First-principles data

| Compound | Space group | Case | Functional | Remark | Anisotropic component (A∥ − A_iso)/2 of the ⁹¹Zr hyperfine tensor [MHz] |
|---|---|---|---|---|---|
| monoclinic ZrO2 | P21/c | Ga on Zr's site next to a vacancy of O, charge 0, spin 1/2, on the O site with 3 Zr at a mean 2.09 Å, about C1 symmetry, nucleus: Zr with 6 O at 2.04 to 2.26 Å, with the most spin | HSE | hardly checked against measurements for such a metal; this charge is never the stable one; the orbital term is left out, and may be large; the isotropic part lacks core polarization | -13.2 |
| ordered Hf0.5Zr0.5O2 | Pc, no. 7 | oxygen vacancy next to yttrium incorporated on the hafnium sublattice, polar orthorhombic phase, Hf and Zr in alternate (001) planes, charge 0, spin 1/2, on the O site with 2 Hf and 1 Zr at a mean 2.11 Å, about C1 symmetry, nucleus: Zr with 7 O at 2.04 to 2.28 Å, 3.54 Å from the atom with the most spin | HSE | the isotropic part lacks core polarization | -0.61 |